Compound & Symmetry & System & Theory & Result \\
\hline
BaBi$_4$O$_6$Br$_2$ & I4/mmm & N incorporated on the O sublattice (next to 2 Bi), substituted fraction x = 1/12 & OFR2 & DOS within ~0.4 eV of E$_F$ 0.187 states/eV per atom \\
Pd$_5$AgZn$_4$ & P4/mmm & - & hybrid DFT (HSE06) & DOS within ~0.2 eV of E$_F$ 0.210 states/eV per atom \\